First-principles data

Crystal & System & Theory & Remark & Result \\
\hline
the reaction Al(Me-amd)* → Al* + Me-amd* on Al/Ni-terminated NiAl(110) & Me-amd: N,N'-dimethylacetamidinate & harmonic transition-state theory on optB88-vdW//rev-vdW-DF2 & the same calculation in rev-vdW-DF2 missed its lab check on barriers; the saddle has no imaginary mode on a rigid slab; DFT didn't follow the whole path & log10 of the forward rate constant in s⁻¹ (200 °C) -2.3; log10 of the forward rate constant in s⁻¹ (300 °C) -0.1; log10 of the forward rate constant in s⁻¹ (400 °C) 1.5; log10 of the backward rate constant in s⁻¹ (300 °C, per site at unit coverages) 10.1 \\
gas-phase reaction Si(OEt)4 → Si(OH)(OEt)3 + C2H4 & - & transition-state theory on ωB97M-V//PBE0-D3(BJ) & not checked against measurements & log10 of the high-pressure rate constant in s⁻¹ (200 °C) -14.9; log10 of the high-pressure rate constant in s⁻¹ (300 °C) -9.8; log10 of the high-pressure rate constant in s⁻¹ (400 °C) -6.2 \\